At the r2SCAN meta-GGA level, a 2D form of SnPbO$_{2}$ [P4/nmm, #129] (4L) shows an electron affinity χ of 3.88 eV.

According to DFT (PBE), W$_{12}$TaMo [P$\bar{1}$, #2] has a V/N of 16.3 Å3/atom.

According to DFT (PBEsol), ordered InP$_{0.5}$As$_{0.5}$(11$\bar{2}$0) [P3m1, #156] (slab thickness = 8.4 Å) has an electron affinity χ of 3.96 eV.

At the r2SCAN meta-GGA level, a neutral Ga-on-Cu antisite defect (GaCu) (site 1 of 2) in Cu$_{6}$GaSn [P$\bar{6}$m2, #187] (24 atoms/cell) shows an electronic DOS in a window of about ±0.4 eV centered on the Fermi energy of 0.259 states/eV per atom.

According to HSE06 hybrid DFT, Cd$_{3}$TeSe$_{2}$ [Cmc2$_{1}$, #36] has a calculated E$_{g}$ of 1.12 eV.

According to DFT-LDA, SiGeS2Se2 [P1] has a ΔH$_{mix}$ relative to GeSSe (Pc) and SiSSe (Pc) of -4.099 meV/atom.

At the PET-OMat-S (machine-learned potential) level, B8As4BiSb3 [I-4m2] shows a ΔE$_{f}$ of 0.32 eV atom⁻¹.

According to DFT-LDA, the (0001) surface of beta-Si3N4 [P63/m] (4.4 Å film) has an ionisation energy of 6.11 eV.